formula & system & theory & remark & result \\
\hline
amorphous HfO$_{2}$ with 6.7×10¹⁴ OH/cm² & reaction O-[C3H9Si]* + GaMe3 → O-GaMe2* + [C3H9Si]Me (GaMe3 = trimethylgallium) at a full inhibitor layer of (dimethylamino)trimethylsilane (bound by SiMe3(NMe2) + H* → SiC3H9* + C2H7N; 2.5 per nm²), less one molecule per cell,, 1.19 nm² supercell & r²SCAN+rVV10 & one patch of a glass that a learned potential made & Bader net atomic charge of the reacting O at the saddle point -1.45 e; Bader net atomic charge of the reacting Si at the saddle point 2.92 e; Bader net atomic charge of the reacting Ga at the saddle point 1.46 e; Bader net atomic charge of the reacting C at the saddle point -0.67 e \\
W (110), bare & reaction C8H17S* → C8H17* + S* at a full inhibitor layer of 1-octanethiol (bound by OctSH → C8H17S* + ½ H2; 6.1 per nm²), 1.48 nm² supercell & optB88-vdW//r²SCAN+rVV10 & r2SCAN+rVV10 missed its lab check on layers' densities and losses; the products may lie far above their lowest places & ΔE$_{rxn}$ to the adsorbed products 0.24 eV \\
bare Cu(111) & reaction Si2Cl6 → Si2Cl5* + Cl* at a full inhibitor layer of aniline (bound by aniline → C6H6N* + ½ H2; 5.4 per nm²), 1.48 nm² cell, gas at 10 Pa & transition-state theory on optB88-vdW//r²SCAN+rVV10 & not checked against measurements; a surface atom is drawn up, over an unknown barrier; from a constrained structure, not a true saddle; its electronic state is in doubt; with estimated vibrations & log10[k(400 °C)/s⁻¹] for the adsorbed precursor state reacting -15.2 \\
Ru(0001), with a quarter layer of O in hcp hollows (2×2) & inhibitor layer of butanethiol (bound by BuSH → C4H9S* + ½ H2), 1.76 nm² cell, 0.6 molecules per nm² & r²SCAN+rVV10 & - & work function φ 4.68 eV \\
amorphous SiO2 with 4.1 OH per nm² & GaCl3 adsorbed on a full inhibitor layer of (dimethylamino)trimethylsilane (bound by SiMe3(NMe2) + H* → SiC3H9* + C2H7N; 2.8 per nm²), less one molecule per cell,, 1.45 nm² cell & ωB97M-V//r²SCAN+rVV10 & not checked against measurements; one patch of a glass that a learned potential made; the slab has a lower form & adsorption energy for molecular (undissociated) adsorption, negative if favourable -1.10 eV \\
TiN(100) (clean surface) & reaction ZrCl4 → ZrCl3* + Cl* at a full inhibitor layer of butanethiol (bound by BuSH → C4H9S* + ½ H2; 5.6 per nm²), 10 Pa gas pressure, 1.78 nm² cell & transition-state theory on optB88-vdW//r²SCAN+rVV10 & not checked against measurements; from a constrained structure, not a true saddle; other bonds change too; the inhibitors move aside, over an unknown barrier; the reference layer relaxed to a lower form; the top is only an upper limit; the top may be a constrained point on the way into the layer; with estimated vibrations & log10[k(250 °C)/s⁻¹] for the adsorbed precursor state reacting -17.6 \\
wurtzite CoO(0001) with 5.7 bridging OH per nm² (a model of cobalt's native oxide) & reaction C4H9S* + H2 → BuSH + H* at a full inhibitor layer of butanethiol (bound by BuSH + OH* → C4H9S* + H2O; 5.7 per nm²), 1.40 nm² cell & rev-vdW-DF2//r²SCAN+rVV10 & r2SCAN+rVV10 missed its lab check on layers' densities and losses; the reference surface relaxed to a lower form; the surface rearranged as it relaxed; this method nearly closes the oxide's gap & reaction energy between isolated reactants and isolated products 1.50 eV \\
β-Si3N4(0001) with 6.0 OH and 6.0 NH per nm², carrying the product of Mo(cht)(CO)3 → Mo(cht)(CO)2* + CO & reaction Mo(cht)(CO)2* + H2 → MoH(CO)2(cht·H)*, 1.50 nm² cell & rev-vdW-DF2//r²SCAN+rVV10 & not checked against measurements; the precursor's own reaction is doubtful; the slab has a lower form & reaction energy from the separated reactants to the adsorbed products 1.05 eV \\
native oxide of molybdenum, modeled as amorphous MoO$_{3}$ with 4.1 OH per nm² & reaction [C4H9S]* + Ru(tmm)(CO)3 → [C4H9S]Ru(tmm)(CO)2* + CO (Ru(tmm)(CO)3 = tricarbonyl(trimethylenemethane)ruthenium) at a full inhibitor layer of butanethiol (bound by BuSH + OH* → C4H9S* + H2O; 4.1 per nm²), 10 Pa gas pressure, 1.46 nm² cell & transition-state theory on r²SCAN+rVV10 & not checked against measurements; from a constrained structure, not a true saddle; one patch of a glass that a learned potential made; with estimated vibrations & Arrhenius activation energy of the surface reaction starting from the adsorbed state at 250 °C 2.40 eV; log10 of the forward prefactor in s⁻¹ at 250 °C, with the adsorbed state as the initial state 14.0; log10[k(250 °C)/s⁻¹] for the adsorbed precursor state reacting -9.1; base-10 logarithm of the reverse rate coefficient in s⁻¹ at 250 °C 4.9; log10 of the reaction probability per impingement at T = 250 °C -20.5 \\